First-principles data

compound	functional	remark	result
β-Al0.75In0.25GaO3/β-Al1.25In0.25Ga0.5O3 on β-Ga2O3(−201)	a dielectric-dependent hybrid+SOC	this method failed a lab check: barrier for holes	hole barrier from the first layer into the second 0.176 eV
Sr0.5Pb0.5ZrO3/SrSnO3 on PrScO3(001)	a dielectric-dependent hybrid+SOC	-	hole barrier from the first layer into the second 1.53 eV; calculated first layer's gap 4.13 eV; calculated second layer's gap 4.33 eV
KTa0.5Nb0.5O3/KNbO3 heterojunction, strained to KTa0.5Nb0.5O3 (001)	a dielectric-dependent hybrid+SOC	-	hole barrier from the first layer into the second -0.0900 eV; calculated first layer's gap 3.29 eV; calculated second layer's gap 2.90 eV
Sr0.5Pb0.5HfO3/PbZrO3 heterojunction, strained to PrScO3 (001)	a dielectric-dependent hybrid+SOC	-	hole barrier from the first layer into the second 0.00926 eV; calculated first layer's gap 4.15 eV; calculated second layer's gap 3.37 eV
Ge/InAlP (In fraction 0.75) heterojunction, strained to GaAs (110)	HSE06+SOC	-	hole barrier from the first layer into the second 0.991 eV; calculated first layer's gap 0.711 eV; calculated second layer's gap 1.93 eV
InP/MgS on In0.25Ga0.75As(110)	HSE06+SOC	-	hole barrier from the first layer into the second 2.12 eV; calculated first layer's gap 1.43 eV; calculated second layer's gap 4.29 eV
Si/Si0.6875Ge0.1875Sn0.125 heterojunction, strained to Ge (001)	HSE06+SOC	-	hole barrier from the first layer into the second -0.190 eV; calculated first layer's gap 0.469 eV
β-(In0.25Ga0.75)2O3/β-AlIn0.5Ga0.5O3 heterojunction, strained to β-(In0.25Ga0.75)2O3 (−201)	a dielectric-dependent hybrid+SOC	this method failed a lab check: barrier for holes	hole barrier from the first layer into the second 0.164 eV